DFT results

Q: What does DFT (PBE) give for Si7C4Ge3 [Cm] ([001] axis strained uniaxially by +3%)?
A: The DOS within ~0.4 eV of E_F is 0.140 states/eV per atom, the strain-induced change in total energy is 5.823 meV atom⁻¹ and the longitudinal stress in uniaxial tension (+) or compression (−) is 4.864 GPa.